Simulation summary

Calculations on Nb randomly substituted for Al in aluminium (Al) (Fm-3m) (concentration of 2.9 per 100 host sites) with DFT-PBEsol yield a d_min(Nb–Nb) of 2.81 Å, a shortest Nb–Al distance of 2.75 Å and a d_min(Al–Al) of 2.72 Å.